Simulation summary

## amorphous MgSiO3, reaction Mg-O + NH3 → Mg-NH2 + H-O of one molecule with one Mg-O bond, at one 1.97 Å bond picked for a low transition state, with the attacked Mg bonded to 4 O, and the leaving O to 1 Si and 2 Mg at angles of 91° and 141° to the bond, before the molecule comes
r2SCAN+rVV10 results
remark: a learned potential made the glass
Bader charge of the attacked Mg: 1.70 e
Bader charge of the leaving O: -1.64 e

## amorphous 2:1:3 indium-gallium-zinc oxide, Ga atom (bonded to 4 O; 3.51 Å from the defect) at an O vacancy (charge +2; the missing O was bonded to 2 In and 2 Zn; nearest metals In at 2.3 Å, In at 2.6 Å, Zn at 2.7 Å, Zn at 3.0 Å and Zn at 3.1 Å)
r2SCAN results
remark: not checked against measurements; a learned potential made the glass; without the cell's charged background, about 0.2 eV higher per unit of positive charge; with the core hole its sign may differ
initial-state Ga 1s binding-energy shift (relative to its element's mean in the defect-free film): -0.13 eV
initial-state Ga 1s binding-energy shift (relative to the same atom without the defect): -0.02 eV

## InGaAs2, lattice In atom given an initial recoil energy, CuAu-ordered zinc blende, PKA bonded to 4 As, 144-atom supercell, 0 K, recoil along [0.59 -0.24 1], 47° from the nearest bond direction, impact parameter 1.1 Å to the As atom 4.7 Å ahead, single trajectory at E_PKA = 13.1 eV
r2SCAN results
remark: not checked against measurements
energy stored in the relaxed damage: 3.86 eV

## layered hexagonal (held flat) Zn0.67Mg0.33O with Li on 8.33% of the cation sites and compensating vacancies on 4.17% of the O sites, stress-free, one quasi-random Zn28Mg16Li4O46 cell
r2SCAN+rVV10 results
mean Bader charge of Zn: 1.29 e
mean Bader charge of Mg: 1.74 e
mean Bader charge of Li: 0.89 e
mean Bader charge of O: -1.47 e

## α-cristobalite SiO2(101) with 4.9 F atoms per nm², ligand transfer F* + Htfac → tfac* + HF (tfac = trifluoroacetylacetonate), which hands tfac to a top Si atom (originally bonded to 3 O and 1 F), 1.63 nm² surface cell
r2SCAN+rVV10 results
remark: the product has a lower form
zero-point correction to the reaction energy (from the separated reactants to the separated products): -0.10 eV

## the reaction Cu(hfac)(cod)* → Cu(cyclo[CH2CH2CHCHCH2CHCHCH])(hfac)* + H* on Al-terminated θ-CuAl2(001) precovered with 3.8 CH3 per nm², 1.83 nm² cell, cod: 1,5-cyclooctadiene, hfac: hexafluoroacetylacetonate
optB88-vdW//rev-vdW-DF2 results
remark: the same calculation in rev-vdW-DF2 missed its lab check on clean surfaces' barriers; the surface itself rearranges; the search may have missed a lower arrangement of the layer; the clean surface's value is doubtful
energy of the transition state less that on the clean surface, both relative to the gas: 0.17 eV

## 4H-SiC, substitutional titanium impurity at the silicon site paired with nitrogen in an interstitial position (Ti_Si–N_i), 4H polytype, charge +2, spin 1/2, on the quasi-cubic site of Si, about Cs symmetry, nucleus: Ti with 5 C at 1.96 to 2.79 Å, 1 N at 2.15 Å and 2 Si at 2.64 Å, part of the defect, 2.15 Å from the atom with the most spin
HSE06 results
remark: not checked against measurements
quadrupole coupling eQVzz/h of ⁴⁷Ti: 58.0 MHz
field-gradient asymmetry η: 0.21

## SiH3Cl* → SiH3* + Cl* on CoSi2(111), Si-terminated, 1.8 PF3 nm⁻² precoverage, surface cell area 1.12 nm²
rev-vdW-DF2 results
Si-Cl distance in the transition state (breaking bond): 2.31 Å
magnitude of the transition state's imaginary frequency (rigid slab): 202 cm-1
net Bader charge on the adsorbate in the transition state: -0.18 e
zero-point correction to the forward barrier: -0.03 eV

## aqueous HF/H3O⁺ cleavage of the B-N bond of the B(NH2)2-NHB(NH2)2 cluster, a model of boron nitride, explicit solvation by 3 extra waters, 1 molar etchant in preassociated form, associative channel
PBE0-D3(BJ)/SMD//B3LYP-D4 results
remark: this method missed its lab check; probably overstates the barrier, as another protonated group would leave first
Gibbs energy barrier at 25 °C (largest rise from the reactants or any minimum reached first): 80.0 kJ/mol
log10 of the Eyring rate per bond in s⁻¹ (25 °C, 1 mol/L of preassociated etchant): -1.2

## MgZn3Se4 (P-43m), substitutional platinum impurity at the magnesium site (PtMg), ordered alloy
r2SCAN with HSE06 band edges results
remark: a charge may not be stable
highest stable charge: 2 e
lowest stable charge: -2 e

## bromellite (BeO), substitutional lithium impurity at the beryllium site paired with hydrogen in an interstitial position (Li_Be–H_i), charge 0, atom: Li with 1 H at 1.68 Å, 4 O at 1.73 to 1.87 Å and 3 Be at 2.16 to 2.19 Å, part of the defect
r2SCAN ΔSCF results
remark: such values missed their lab check, which had only other elements
core-level Li 1s binding-energy shift (relative to Li on Be's site at charge -1): 1.29 eV
initial-state part of the Li 1s shift (relative to Li on Be's site at charge -1): 1.51 eV
final-state (screening) part of the Li 1s shift (relative to Li on Be's site at charge -1): -0.22 eV

## CH2 on the Al/Ru-terminated (110) surface of RuAl
optB88-vdW//rev-vdW-DF2 results
remark: the same calculation in rev-vdW-DF2 missed its lab check
formation energy (against CH4(g) and H2(g)): 0.69 eV

## BN, lattice B atom given an initial recoil energy, hexagonal BN structure, atom with 3 N neighbours, 192 atoms at 0 K, lattice from r2SCAN+rVV10, recoil direction [1 -0.49 -0.51 -0.02] (31° from a bond), passing 0.1 Å from the B atom 2.5 Å along the path, one run with a 67.5 eV recoil
r2SCAN molecular dynamics results
distance of the struck atom from its site (at 2.28 fs): 0.75 Å
distance of the struck atom from its site (at 2.97 fs): 0.95 Å
distance of the struck atom from its site (at 4.51 fs): 1.35 Å
distance of the struck atom from its site (at 7.01 fs): 1.91 Å
distance of the struck atom from its site (at 10.26 fs): 2.14 Å
distance of the struck atom from its site (at 15.11 fs): 2.01 Å

## amorphous 4:1:1 indium-gallium-zinc oxide, Ga atom (neighbours O at 1.89, 1.91, 1.93 and 2.05 Å; nearest metal Ga at 2.86 Å; 1.9 Å from the defect) with the most spin in its sphere at an O vacancy with one H 2.0 Å away (charge 0; as H on metal; the missing O was bonded to 3 In and 1 Zn; the metals nearest to the vacant site are In at 1.9 Å, Ga at 1.9 Å, In at 2.5 Å, In at 3.0 Å and Zn at 3.0 Å)
HSE06 on r2SCAN geometries results
remark: a learned potential made the glass; the structure isn't a minimum in HSE06; it may ionize in a larger cell; this form is never the stable one in HSE06
net s spin on the atom (in its PAW sphere): 0.060 electrons
net p spin on the atom (in its PAW sphere): 0.079 electrons
net d spin on the atom (in its PAW sphere): 0.011 electrons

## second transition state in the aqueous cleavage of the Si-O bond of Si(OH)3-OB(OH)3⁻ (a cluster model of borosilicate glass) by water (helped by NH3), 3 further explicit waters, etchant at 1 mol/L, associative path; at this point: H transfer
B3LYP-D4/C-PCM results
Si-O distance (bond to the leaving group): 1.799 Å
magnitude of the imaginary frequency: 830 cm-1

## amorphous In-Ga-Zn oxide (In:Ga:Zn = 2:1:1), O atom (neighbours Ga at 1.87 Å (which has 4 O), Ga at 1.92 Å (4 O), In at 2.15 Å (6 O)), defect-free, quenched sample 7, 1 eV broadening, energy scale calibrated to ZnO's measured peak
r2SCAN with a full core hole results
remark: such values missed their lab check; a learned potential made the glass
onset of the O K-edge absorption (where the cross-section reaches 0.25 Mb): 532.17 eV
centroid of the O K-edge absorption (over 528 to 548 eV): 538.32 eV
peak energy of the O K-edge absorption (1st of 2 peaks): 533.8 eV
peak energy of the O K-edge absorption (2nd of 2 peaks): 539.0 eV

## reaction Ru(CH2CHCH2)2(cod)* → Ru(CH2CHCH2)(CH2CCH2)(cod)* + H* on Ru(0001) precovered with 7.5 NH per nm², 1.59 nm² cell, cod: 1,5-cyclooctadiene
rev-vdW-DF2 results
remark: the layer has a lower arrangement that the search missed
C-H distance in the transition state (breaking bond): 1.63 Å
magnitude of the transition state's imaginary frequency (rigid slab): 809 cm-1
net Bader charge on the adsorbate in the transition state: -0.45 e
zero-point correction to the forward barrier: -0.24 eV

## AlN(0001), with three F for every four top Al atoms, surface Al atom (bonded to F and 3 N; 1.7 Å below the adsorbate-free surface's top heavy atom) beside intact adsorbed AlMe2Cl, coverage 1.00 per nm²
HSE06 ΔSCF on r2SCAN+rVV10 geometries results
remark: its lab check passed, but had no case like this; the slab has an unscreened polarization field; the slab's own field lowers the top's lines by roughly 0.55 eV against the substrate's; at best metastable, as a reacted form is lower; a bond of the surface opens
core-level Al 2p3/2 binding-energy shift (relative to the substrate's own line): -0.23 eV

## amorphous InZnO_x (In/Zn = 5/1), O atom (of a hydroxyl; neighbours In at 2.13 Å (which has 6 O), In at 2.29 Å (5 O), In at 2.36 Å (6 O); H at 0.968 Å; 0.97 Å from the defect) at interstitial H (charge +1; as a hydroxyl; nearest metals In at 2.5 Å, In at 2.6 Å, In at 2.7 Å, In at 2.8 Å and In at 3.2 Å), 1 eV broadening applied, energy calibrant: measured ZnO peak
r2SCAN with half a core hole results
remark: not checked against measurements; a learned potential made the glass
peak cross-section of the O K-edge absorption (1st of 2 peaks): 0.93 Mb
peak cross-section of the O K-edge absorption (2nd of 2 peaks): 1.27 Mb

## amorphous GaZnO_x (Ga/Zn = 2/1), O atom (bonded to 1 Ga and 2 Zn; 3.23 Å from the defect) at interstitial H (charge -1; as a hydroxyl; nearest metals Ga at 2.4 Å, Ga at 2.5 Å, Ga at 2.6 Å, Ga at 2.8 Å and Zn at 3.0 Å)
LAK on r2SCAN geometries results
remark: such values missed their lab check; a learned potential made the glass; metals trap two of the electrons; includes a lasting rearrangement of the glass; the sign means little, as η is near 1
quadrupole coupling C_Q of ¹⁷O: -4.09 MHz

## hydroxylated hexagonal La2O3(0001), with 10.0 OH per nm², C atom (in C2H5Zn; bonded to 2 H, C and Zn) of the adsorbed product of the step O-H* + ZnEt2 → O-ZnEt* + C2H6, coverage 0.83 per nm²
PBEsol ΔSCF on r2SCAN+rVV10 geometries results
remark: not checked against measurements; one of several forms of this termination; the surface is metastable, as it has a lower form; the product may have lower forms; a little less sure, as it converged slowly
core-level C 1s binding-energy shift (relative to C bonded to 2 H, C and Zn in gaseous ZnEt2): -2.05 eV

## beta-Si3N4, substitutional carbon impurity at the silicon site (CSi), spin-polarized, total moment 1 μB at charge state -1 and 0 μB at charge state -2
HISS results
remark: one charge is never the lowest (negative U); such values missed their lab check
vertical photoionization energy (electron release from charge -2): 3.95 eV
vertical emission energy if radiative (hole capture at charge -2): 2.67 eV
vertical photoionization energy (hole release from charge -1): 6.59 eV

## Al(CH3)3(ads) → Al(CH3)2(ads) + CH3(ads) on O-covered Mo(110), initial O coverage 6.2 atoms nm⁻², surface cell area 1.12 nm²
harmonic transition-state theory on optB88-vdW//rev-vdW-DF2 results
remark: the same calculation in rev-vdW-DF2 missed its lab check on clean surfaces' barriers; may be too fast, as any rise to the separated fragments isn't counted
log10 of the reaction probability per collision from the gas (300 °C, if the layer doesn't block it): 0.0

## gaseous TaCl5(CO), name: carbonylpentachlorotantalum
binary-encounter-Bethe (BEB) theory on G0W0 levels//ωB97X-D3(BJ) results
remark: not checked against measurements
electron-impact ionization rate coefficient (Maxwellian electrons, kT = 2 eV): 4.1e-16 m³/s
electron-impact ionization rate coefficient (Maxwellian electrons, kT = 3 eV): 4.1e-15 m³/s
electron-impact ionization rate coefficient (Maxwellian electrons, kT = 5 eV): 3e-14 m³/s
electron-impact ionization rate coefficient (Maxwellian electrons, kT = 10 eV): 1.7e-13 m³/s